Computed values

titanium indium aluminum carbide Ti6InAlC2 [#123] by GGA-PBEsol → enthalpy of formation -0.64 eV/atom
Mg2Cd2SSeTe2 [Pmm2] by r²SCAN → lattice parameter a 4.396 Å, unit-cell parameter b 8.838 Å, length of lattice vector c 6.136 Å, crystal density 4.456 g/cm³, mean nearest-neighbour (NN) spacing 2.611 Å, shortest Mg–neighbor distance in the first coordination shell 2.502 Å
MgLi2 intermetallic [#227] by GGA-PBEsol → crystal density 1.080 g/cm³, mean nearest-neighbour (NN) spacing 2.906 Å, lattice parameter a 7.773 Å, average nearest-neighbor distance at the 6-coordinate Li site 2.748 Å
H2Mg2O5Si [#44], +2% biaxial strain in the (001) plane, other dimensions held by r²SCAN → calculated smallest direct gap 5.190 eV
ZrCl4 [P2/c], at 1.5 GPa by r2SCAN+D3(BJ) → m_e* 2.29 m_0
GeSi2Sn [#115] by GFN1-xTB (tight binding) → volume per atom 24.9 Å^3/atom
tetragonal HfO3Sr [#140], -2.4% biaxial strain in the (001) plane by GGA-PBE → m_e* 0.68 m_0
cadmium zinc platinum fluoride CdZnPt2F12 [#2], -1.5% biaxial strain in the (001) plane by HSE06@PBE → calculated bandgap energy 4.09 eV
Fe3Pd4Pt intermetallic [#139] by GGA-PBEsol → mean density of states in a window of roughly ±0.2 eV centred on E_F 0.717 states/eV per atom, near-E_F spin polarization -58.59 %, maximum site-projected spin moment 3.128 Bohr magnetons
LaO12Sb5 [#166], +1.5% biaxial strain in the (0001) plane, other dimensions held by PET-OMat-S (machine-learned potential) → E(ε) − E(0) 5.023 meV atom⁻¹, ⟨σ_∥⟩ (tension positive) 3.532 GPa
niobium manganese silicide NbMnSi [#189], -1.5% biaxial strain in the (0001) plane by GGA-PBEsol → lattice strain perpendicular to the (0001) planes 2.156 %
magnesium cadmium zinc telluride MgCdZn2Te4 [#8], -0.75% biaxial strain in the (001) plane by HSE06@PBE → calculated smallest direct gap 2.004 eV
MoS3TeW [#156], -3% biaxial strain in the (0001) plane by PET-OMAD-S+D3(BJ) (machine-learned potential) → volume per atom 17.1 Å^3/atom
magnesium thallium indium hydride Mg2TlInH6 [#123], +3.6% biaxial strain in the (100) plane by PET-OMat-S (machine-learned potential) → volume per atom 13.6 Å^3/atom
AuCuSn2 [P-3m1], -1.5% uniaxial strain along [1-100] by GGA-PBE → average transverse strain 0.642 %
Se3TeW2, atomically thin sheet, +1.5% uniaxial strain in its plane, at right angles to a shortest lattice vector by GGA-PBE → calculated smallest direct gap 1.332 eV